With r2SCAN meta-GGA, we obtain for BaPdGa₃ [I4mm, #107] a calculated band gap of 0.0 eV.

Calculations on rhombohedral NaN₃ with r2SCAN meta-GGA yield a volume of 14 Å³/atom.

With PET-OMat-S (machine-learned potential), we obtain for Ag2HgSiSe3Te [Cm] (+0.75% biaxial strain in the (001) plane) a volume of 28 Å³/atom.

Calculations on Y₂Cu₃In [Cm, #8] with MACE-MPA-0 (machine-learned potential) yield a volume of 20 Å³/atom.